Formula & Space group & Theory & Clamped-ion permittivity ε$_{∞}$ computed with the r2SCAN functional \\
\hline
Rb$_{2}$CuNbTe$_{4}$ & Fddd, orthorhombic & r2SCAN & 6.48 \\
K$_{2}$TaAsO$_{6}$ & Fm$\bar{3}$m, cubic & r2SCAN & 4.53 \\